formula; method; closest C(ads)–Rh(surf) contact [Å]; closest N(ads)–Rh(surf) contact [Å]; d_C–N of the adsorbed species [Å]; internal C-C bond length of the adsorbate [Å]
CH3CNHCH2 on the (111) surface of rhodium; rev-vdW-DF2; 2.03; 2.08; 1.48; 1.51